Simulation summary

crystal  space group  method  B0 [GPa]
Co3DyB2  P6/mmm, #191  r²SCAN  210